Calculated properties

formula, symmetry, functional, average distance d_avg from Sr to the 10 nearest atoms [Å]
SrLaI5, C2/c, r²SCAN, 3.730